HSE06 hybrid DFT run on CaMnRuSi2 (space group I-4m2), (100) surface, 7.9 Å film (remark: doubtful: it includes the strain energy of another functional's geometry) finished: surface energy = 1.61 J/m2